Simulation summary

When an O atom (bonded to 3 In and 1 Ga at 1.87 to 2.54 Å) in amorphous mixed oxide of indium, gallium and zinc in the atomic proportions 4:1:1 (quenched sample no. 7, free of defects) is calculated with HSE06 on r²SCAN geometries (remark: such values missed their lab check; a learned potential made the glass), the ¹⁷O quadrupolar coupling constant C_Q is -2.81 MHz.
When an O atom (bonded to 1 Ga and 2 Zn; 3.02 Å from the defect) at interstitial H (charge +1; as a hydroxyl; nearest metals Zn at 2.4 Å, Zn at 2.4 Å, Zn at 2.6 Å, Ga at 2.7 Å and Zn at 2.7 Å) in amorphous Ga-Zn oxide (Ga:Zn = 1:1) is calculated with DFT-r2SCAN (remark: such values missed their lab check; a learned potential made the glass; includes a lasting rearrangement of the glass), the ¹⁷O quadrupolar coupling constant C_Q is 4.93 MHz and the η (EFG) is 0.26.
When an O atom (bonded to 2 In and 2 Ga; 2.80 Å from the defect) at an O vacancy holding one H (charge +1; as H on metal; the missing O was bonded to 2 In and 1 Ga; nearest metals Ga at 1.7 Å, In at 2.1 Å, In at 2.3 Å, Ga at 3.4 Å and Ga at 3.5 Å) in amorphous In-Ga-O with In:Ga = 1:2 is calculated with LAK on r²SCAN geometries (remark: such values missed their lab check; a learned potential made the glass), the ¹⁷O quadrupolar coupling constant C_Q is 4.41 MHz.
When an O atom (bonded to 2 In, 1 Ga and 1 Zn; 3.38 Å from the defect) at interstitial H (charge +1; as a hydroxyl; nearest metals In at 2.6 Å, Zn at 2.7 Å, In at 2.8 Å, Zn at 2.9 Å and In at 3.0 Å) in amorphous In-Ga-Zn oxide (In:Ga:Zn = 1:2:1) is calculated with HSE06 on r²SCAN geometries (remark: such values missed their lab check; a learned potential made the glass), the ¹⁷O quadrupolar coupling constant C_Q is 2.61 MHz.
When an O atom (neighbours Ga at 1.77 Å (which has 4 O), Ga at 1.79 Å (4 O); 2.09 Å from the defect) at an O vacancy (charge +2; the missing O was bonded to 3 Ga; nearest metals Ga at 1.6 Å, Ga at 2.2 Å, Ga at 2.6 Å, Ga at 3.3 Å and Ga at 3.4 Å) in amorphous Ga-Zn-O with Ga:Zn = 5:1 is calculated with DFT-r2SCAN (remark: such values missed their lab check; a learned potential made the glass; includes a lasting rearrangement of the glass), the ¹⁷O quadrupolar coupling constant C_Q is -5.20 MHz and the η (EFG) is 0.76.
We ran DFT-r2SCAN on an O atom (bonded to 1 In and 2 Zn; to 2 In and 2 Zn without the defect; 2.91 Å from the defect) at an O vacancy (charge +2; the missing O was bonded to 3 In; nearest metals In at 2.0 Å, In at 2.3 Å, Zn at 3.3 Å, In at 3.3 Å and In at 3.6 Å) in amorphous In-Zn oxide (In:Zn = 2:1) (remark: such values missed their lab check; a learned potential made the glass; the structure isn't a minimum in HSE06; includes a lasting rearrangement of the glass) and found that its ¹⁷O quadrupolar coupling constant C_Q is 4.55 MHz and its η (EFG) is 0.62.
We ran DFT-r2SCAN on an O atom (bonded to 1 In and 2 Ga at 1.81 to 2.44 Å) in amorphous In-Ga-O with In:Ga = 1:5 (quenched sample no. 5, free of defects) (remark: such values missed their lab check; a learned potential made the glass) and found that its ¹⁷O quadrupolar coupling constant C_Q is 6.70 MHz and its η (EFG) is 0.50.
When an O atom (bonded to 1 In, 1 Ga and 1 Zn; 2.14 Å from the defect) at interstitial H (charge -1; as a hydroxyl; nearest metals Zn at 2.5 Å, Ga at 2.5 Å, Zn at 2.5 Å, Ga at 2.7 Å and Zn at 3.0 Å) in amorphous mixed oxide of indium, gallium and zinc in the atomic proportions 1:3:6 is calculated with HSE06 on r²SCAN geometries (remark: such values missed their lab check; a learned potential made the glass; metals trap two of the electrons, and in HSE06 such forms are almost never as stable as charge +1; includes a lasting rearrangement of the glass), the ¹⁷O quadrupolar coupling constant C_Q is 4.71 MHz.
When an O atom (bonded to 5 In; 3.00 Å from the defect) at an O vacancy (charge +2; the missing O was bonded to 4 In; nearest metals In at 2.1 Å, In at 2.2 Å, In at 2.2 Å, In at 2.2 Å and Ga at 3.4 Å) in amorphous In-Ga oxide (In:Ga = 1:1) is calculated with LAK on r²SCAN geometries (remark: such values missed their lab check; a learned potential made the glass), the ¹⁷O quadrupolar coupling constant C_Q is 1.24 MHz.
When an O atom (bonded to 4 Zn at 1.97 to 2.03 Å) in amorphous In-Zn-O with In:Zn = 1:5 (quenched sample no. 3, free of defects) is calculated with HSE06 on r²SCAN geometries (remark: such values missed their lab check; a learned potential made the glass), the ¹⁷O quadrupolar coupling constant C_Q is -2.29 MHz.
We ran HSE06 on r²SCAN geometries on an O atom (bonded to 2 In and 1 Ga; 3.19 Å from the defect) at an O vacancy holding one H (charge +1; as H on metal; the missing O was bonded to 3 In and 1 Zn; nearest metals In at 2.1 Å, In at 2.2 Å, Zn at 2.6 Å, In at 2.7 Å and Zn at 2.9 Å) in amorphous In-Ga-Zn oxide (In:Ga:Zn = 3:1:1) (remark: such values missed their lab check; a learned potential made the glass) and found that its ¹⁷O quadrupolar coupling constant C_Q is 5.67 MHz.
We ran DFT-r2SCAN on an O atom (bonded to 3 Ga at 1.80 to 2.04 Å) in amorphous Ga-Zn-O with Ga:Zn = 2:1 (quenched sample no. 6, free of defects) (remark: such values missed their lab check; a learned potential made the glass) and found that its ¹⁷O quadrupolar coupling constant C_Q is 5.88 MHz and its η (EFG) is 0.38.
We ran LAK on r²SCAN geometries on an O atom (bonded to 3 In and 1 Zn; 3.08 Å from the defect) at an O vacancy holding two H (charge 0; as two H on metals; the missing O was bonded to 3 In; nearest metals In at 1.8 Å, In at 2.2 Å, In at 2.3 Å, In at 3.1 Å and In at 3.3 Å) in amorphous In-Zn oxide (In:Zn = 5:1) (remark: such values missed their lab check; a learned potential made the glass; includes a lasting rearrangement of the glass) and found that its ¹⁷O quadrupolar coupling constant C_Q is 1.42 MHz.
We ran DFT-r2SCAN on an O atom (bonded to 3 In; 3.92 Å from the defect) at interstitial H (charge +1; as a hydroxyl; nearest metals In at 2.5 Å, In at 2.7 Å, In at 2.9 Å, In at 3.2 Å and In at 3.3 Å) in amorphous In-Ga-O with In:Ga = 3:1 (remark: such values missed their lab check; a learned potential made the glass) and found that its ¹⁷O quadrupolar coupling constant C_Q is 6.55 MHz and its η (EFG) is 0.42.
When an O atom (bonded to 1 In and 2 Ga; 3.21 Å from the defect) at interstitial H (charge -1; as a hydroxyl; nearest metals Ga at 2.5 Å, In at 2.7 Å, Ga at 2.9 Å, In at 2.9 Å and Ga at 3.1 Å) in amorphous In-Ga-Zn oxide (In:Ga:Zn = 2:3:1) is calculated with LAK on r²SCAN geometries (remark: such values missed their lab check; a learned potential made the glass; metals trap two of the electrons, and in HSE06 such forms are almost never as stable as charge +1), the ¹⁷O quadrupolar coupling constant C_Q is 4.36 MHz.
We ran DFT-r2SCAN on an O atom (bonded to 3 In and 1 Ga at 1.86 to 2.32 Å) in amorphous In-Ga-O with In:Ga = 2:1 (quenched sample no. 7, free of defects) (remark: such values missed their lab check; a learned potential made the glass) and found that its ¹⁷O quadrupolar coupling constant C_Q is 3.15 MHz and its η (EFG) is 0.33.